{"compound": "Sn₂Pt₂S₂SbSe₅", "space_group": "P3m1", "system": "middle dopant pair", "method": "PET-MAD-S 1.6 (machine-learned potential)", "remark": "doubtful: it includes the strain energy of another functional's geometry", "binding energy Eb of the defect pair (negative for attraction) [eV]": 0.920}
{"compound": "Pb₇SbS₈", "space_group": "Cm", "system": "far configuration", "method": "DFT (PBEsol)", "remark": "doubtful", "binding energy Eb of the defect pair (negative for attraction) [eV]": -0.015}
{"compound": "Si₉C₈As", "space_group": "Cm", "system": "middle dopant pair", "method": "DFT (PBE)", "remark": "doubtful", "binding energy Eb of the defect pair (negative for attraction) [eV]": -1.038}
{"compound": "Sr₃In₆PbAs₅", "space_group": "P6̄2m", "system": "middle dopant pair", "method": "SCAN", "remark": "doubtful: it includes the strain energy of another functional's geometry", "binding energy Eb of the defect pair (negative for attraction) [eV]": -0.224}
{"compound": "Zn₁₅P₂S₁₃", "space_group": "Cm", "system": "middle dopant pair", "method": "MACE-MPA-0 (machine-learned potential)", "binding energy Eb of the defect pair (negative for attraction) [eV]": 0.019}
{"compound": "W9Ge6Si10Sb2", "space_group": "C2/m", "system": "far pair", "method": "PET-MAD-S 1.6 (machine-learned potential)", "binding energy Eb of the defect pair (negative for attraction) [eV]": -0.187}
{"compound": "Ga₇FeSe₈", "space_group": "Cm", "system": "middle dopant pair", "method": "MACE-MPA-0+D3(BJ) (machine-learned potential)", "binding energy Eb of the defect pair (negative for attraction) [eV]": -0.198}
{"compound": "Sn₃Si₁₅Ge₁₆Sb₂", "space_group": "Cm", "system": "middle dopant pair", "method": "DFT (r2SCAN)", "remark": "doubtful: it includes the strain energy of another functional's geometry", "binding energy Eb of the defect pair (negative for attraction) [eV]": -0.028}
{"compound": "Al₂B₁₂CN₁₃", "space_group": "P1", "system": "far configuration", "method": "MACE-MPA-0 (machine-learned potential)", "remark": "doubtful: it includes the strain energy of another functional's geometry", "binding energy Eb of the defect pair (negative for attraction) [eV]": -0.340}
{"compound": "Sc₈Al₇Au", "space_group": "Fd3̄m", "system": "far configuration", "method": "CHGNet 0.3.0 (machine-learned potential)", "binding energy Eb of the defect pair (negative for attraction) [eV]": 0.033}
{"compound": "Cd₄Zn₄SbSe₅Te₂", "space_group": "P1", "system": "closely spaced impurity pair", "method": "DFT (PBE)", "remark": "doubtful", "binding energy Eb of the defect pair (negative for attraction) [eV]": -0.906}
{"compound": "Al₇SnTe₂Se₂S₄", "space_group": "Cm", "system": "far configuration", "method": "PET-OMAD-S+D3(BJ) (machine-learned potential)", "binding energy Eb of the defect pair (negative for attraction) [eV]": 0.541}
{"compound": "InGa₇As₇Se", "space_group": "P1", "system": "middle dopant pair", "method": "PET-OMAD-S (machine-learned potential)", "binding energy Eb of the defect pair (negative for attraction) [eV]": 0.388}
{"compound": "Te₈I", "space_group": "P1", "system": "closely spaced impurity pair", "method": "rev-vdW-DF2", "binding energy Eb of the defect pair (negative for attraction) [eV]": -0.513}
{"compound": "Mg₂Cd₄Zn₄TeS₉", "space_group": "Cm", "system": "closely spaced impurity pair", "method": "DFT (PBE)", "remark": "doubtful: the cells may differ in a second way, such as a distortion that only some of them made, so their differences needn't come from the stated change", "binding energy Eb of the defect pair (negative for attraction) [eV]": -0.942}
{"compound": "W₄PS₅Se₂", "space_group": "Cm", "system": "middle dopant pair", "method": "PBE+D3(BJ)", "binding energy Eb of the defect pair (negative for attraction) [eV]": 0.161}